First-principles data

With DFT-HSE06, we obtain for the (V$_{Hf}$–P$_{Si}$) defect complex in zircon-type HfSiO$_{4}$ (energetically preferred configuration in each charge state) (remark: not checked against measurements) a minimum principal component of the elastic dipole tensor, charge state -3, Fermi level at the valence band maximum (positive for expansion) of 10.0 eV, a second-largest principal value of the elastic dipole tensor P$_{ij}$ at q = -3 with the Fermi level at the valence band edge (positive sign for expansion) of 14.4 eV and a most positive principal value of the elastic dipole tensor for charge state -3, Fermi level pinned at the VBM (positive for an expansive defect) of 14.5 eV.
With DFT-HSE06, we obtain for the (Mg$_{Ga}$–Fe$_{Ga}$) defect complex in monoclinic Ga$_{2}$O$_{3}$ (energetically preferred configuration in each charge state) (remark: the supercell may bias an open shell's anisotropy; not checked against measurements) a minimum principal component of the elastic dipole tensor, charge state +1, Fermi level at the valence band maximum (positive for expansion) of -1.7 eV, a second-largest principal value of the elastic dipole tensor P$_{ij}$ at q = +1 with the Fermi level at the valence band edge (positive sign for expansion) of -0.8 eV and a most positive principal value of the elastic dipole tensor for charge state +1, Fermi level pinned at the VBM (positive for an expansive defect) of -0.4 eV.
Calculations on the (W$_{Hf}$–N$_{O}$) defect complex in ordered Hf$_{0.5}$Zr$_{0.5}$O$_{2}$ (space group No. 7) (atomically ordered alloy, global-minimum geometry for each charge state q) with DFT-r2SCAN (remark: not checked against measurements) yield a minimum principal component of the elastic dipole tensor, charge state +1, Fermi level at the valence band maximum (positive for expansion) of -6.8 eV, a second-largest principal value of the elastic dipole tensor P$_{ij}$ at q = +1 with the Fermi level at the valence band edge (positive sign for expansion) of -4.8 eV and a most positive principal value of the elastic dipole tensor for charge state +1, Fermi level pinned at the VBM (positive for an expansive defect) of 1.3 eV.
Calculations on the (S$_{N}$–Mg$_{Al}$) defect complex in 2H-AlN (energetically preferred configuration in each charge state) with DFT-HSE06 (remark: not checked against measurements) yield a P$_{min}$ (q = 0), lowest principal value of the elastic dipole tensor P$_{ij}$ (P > 0 for expansion) of 17.9 eV, an intermediate eigenvalue of the elastic dipole tensor in charge state 0 (positive for lattice expansion) of 23.2 eV and a largest eigenvalue of the defect force-dipole tensor at charge 0 (positive when the defect expands the lattice) of 23.2 eV.
With DFT-PBEsol, we obtain for the (V$_{O}$–S$_{O}$) defect complex in cubic Y$_{2}$O$_{3}$ (minimum-energy geometry along the jump path) (remark: a rival form or path lies close; not checked against measurements) a minimum principal component of the elastic dipole tensor, charge state +2, Fermi level at the valence band maximum (positive for expansion) of 1.9 eV, a second-largest principal value of the elastic dipole tensor P$_{ij}$ at q = +2 with the Fermi level at the valence band edge (positive sign for expansion) of 10.9 eV and a most positive principal value of the elastic dipole tensor for charge state +2, Fermi level pinned at the VBM (positive for an expansive defect) of 16.2 eV.
With DFT-HSE06, we obtain for the (K$_{i}$–C$_{O}$) defect complex in alpha-quartz SiO$_{2}$ (energetically preferred configuration in each charge state) (remark: the supercell may bias an open shell's anisotropy; not checked against measurements) a P$_{min}$ (q = 0), lowest principal value of the elastic dipole tensor P$_{ij}$ (P > 0 for expansion) of 3.0 eV, an intermediate eigenvalue of the elastic dipole tensor in charge state 0 (positive for lattice expansion) of 3.9 eV and a largest eigenvalue of the defect force-dipole tensor at charge 0 (positive when the defect expands the lattice) of 8.2 eV.
With DD-r2SCAN, we obtain for Ge on Ga's site next to Li on Ga's site in wurtzite GaN (space group P63mc) (in its lowest form at each charge) (remark: not checked against measurements) a P$_{min}$ (q = 0), lowest principal value of the elastic dipole tensor P$_{ij}$ (P > 0 for expansion) of -1.1 eV, an intermediate eigenvalue of the elastic dipole tensor in charge state 0 (positive for lattice expansion) of 2.4 eV and a largest eigenvalue of the defect force-dipole tensor at charge 0 (positive when the defect expands the lattice) of 2.5 eV.
With DFT-HSE06, we obtain for the (Si$_{Hf}$–La$_{Hf}$) defect complex in ferroelectric orthorhombic HfO$_{2}$ (energetically preferred configuration in each charge state) (remark: not checked against measurements) a minimum principal component of the elastic dipole tensor, charge state -1, Fermi level at the valence band maximum (positive for expansion) of 16.7 eV, a second-largest principal value of the elastic dipole tensor P$_{ij}$ at q = -1 with the Fermi level at the valence band edge (positive sign for expansion) of 22.6 eV and a most positive principal value of the elastic dipole tensor for charge state -1, Fermi level pinned at the VBM (positive for an expansive defect) of 27.0 eV.
With DFT-HSE06, we obtain for the (O$_{i}$–Mg$_{Si}$) defect complex in 4H-SiC (energetically preferred configuration in each charge state) (remark: not checked against measurements) a minimum principal component of the elastic dipole tensor, charge state -2, Fermi level at the valence band maximum (positive for expansion) of 15.3 eV, a second-largest principal value of the elastic dipole tensor P$_{ij}$ at q = -2 with the Fermi level at the valence band edge (positive sign for expansion) of 24.2 eV and a most positive principal value of the elastic dipole tensor for charge state -2, Fermi level pinned at the VBM (positive for an expansive defect) of 35.8 eV.
With DD-r2SCAN, we obtain for Ag on Zn's site next to interstitial H in zinc-blende ZnS (space group F-43m) (in its lowest form at each charge) (remark: not checked against measurements) a minimum principal component of the elastic dipole tensor, charge state +1, Fermi level at the valence band maximum (positive for expansion) of 4.6 eV, a second-largest principal value of the elastic dipole tensor P$_{ij}$ at q = +1 with the Fermi level at the valence band edge (positive sign for expansion) of 10.3 eV and a most positive principal value of the elastic dipole tensor for charge state +1, Fermi level pinned at the VBM (positive for an expansive defect) of 11.2 eV.
With DD-r2SCAN, we obtain for Mo$_{i}$ in zincblende GaAs (space group No. 216) (energetically preferred configuration in each charge state) a minimum principal component of the elastic dipole tensor, charge state +1, Fermi level at the valence band maximum (positive for expansion) of 3.9 eV, a second-largest principal value of the elastic dipole tensor P$_{ij}$ at q = +1 with the Fermi level at the valence band edge (positive sign for expansion) of 3.9 eV and a most positive principal value of the elastic dipole tensor for charge state +1, Fermi level pinned at the VBM (positive for an expansive defect) of 6.0 eV.
With DFT-r2SCAN, we obtain for Al on Zr's site next to Ta on Zr's site in monoclinic ZrO2 (space group P21/c) (in its lowest form at each charge) (remark: not checked against measurements) a P$_{min}$ (q = 0), lowest principal value of the elastic dipole tensor P$_{ij}$ (P > 0 for expansion) of -20.2 eV, an intermediate eigenvalue of the elastic dipole tensor in charge state 0 (positive for lattice expansion) of -11.9 eV and a largest eigenvalue of the defect force-dipole tensor at charge 0 (positive when the defect expands the lattice) of -5.6 eV.
With HSEsol, we obtain for P on Si's site next to Y on Zr's site in ZrSiO4 (space group I41/amd) (in its lowest form at each charge) (remark: not checked against measurements) a P$_{min}$ (q = 0), lowest principal value of the elastic dipole tensor P$_{ij}$ (P > 0 for expansion) of 4.9 eV, an intermediate eigenvalue of the elastic dipole tensor in charge state 0 (positive for lattice expansion) of 9.8 eV and a largest eigenvalue of the defect force-dipole tensor at charge 0 (positive when the defect expands the lattice) of 9.8 eV.
With DFT-r2SCAN, we obtain for interstitial S in wurtzite ZnO (space group P63mc) (in the lowest form on its migration path) (remark: a rival form or path lies close; not checked against measurements) a minimum principal component of the elastic dipole tensor, charge state +2, Fermi level at the valence band maximum (positive for expansion) of 22.7 eV, a second-largest principal value of the elastic dipole tensor P$_{ij}$ at q = +2 with the Fermi level at the valence band edge (positive sign for expansion) of 26.4 eV and a most positive principal value of the elastic dipole tensor for charge state +2, Fermi level pinned at the VBM (positive for an expansive defect) of 30.9 eV.
Calculations on the (V$_{La}$–Hf$_{La}$) defect complex in hexagonal La$_{2}$O$_{3}$ (space group No. 164) (energetically preferred configuration in each charge state) with DFT-r2SCAN (remark: the supercell may bias an open shell's anisotropy; not checked against measurements) yield a minimum principal component of the elastic dipole tensor, charge state -3, Fermi level at the valence band maximum (positive for expansion) of -1.4 eV, a second-largest principal value of the elastic dipole tensor P$_{ij}$ at q = -3 with the Fermi level at the valence band edge (positive sign for expansion) of 8.2 eV and a most positive principal value of the elastic dipole tensor for charge state -3, Fermi level pinned at the VBM (positive for an expansive defect) of 9.5 eV.
With DFT-HSE06, we obtain for In$_{As}$ in CuAu-type In$_{0.5}$Ga$_{0.5}$As (atomically ordered alloy, global-minimum geometry for each charge state q) (remark: the spin is unsure; not checked against measurements) a minimum principal component of the elastic dipole tensor, charge state +2, Fermi level at the valence band maximum (positive for expansion) of 4.0 eV, a second-largest principal value of the elastic dipole tensor P$_{ij}$ at q = +2 with the Fermi level at the valence band edge (positive sign for expansion) of 4.4 eV and a most positive principal value of the elastic dipole tensor for charge state +2, Fermi level pinned at the VBM (positive for an expansive defect) of 17.7 eV.